First-principles data

At the GGA-PBEsol level, Zn2GeSiN4 (I-42m, #121) (-2% uniaxial strain along [001]) shows an energy relative to the unstrained cell of 2.766 meV/atom and a uniaxial stress, positive in tension of -3.780 GPa.

According to r²SCAN, KLiCdS2 (P3m1) has a lattice constant a of 4.195 Å, a lattice constant c of 7.648 Å, a density of 3.171 g/cm³ and a mean distance to the nearest neighbour of 2.644 Å.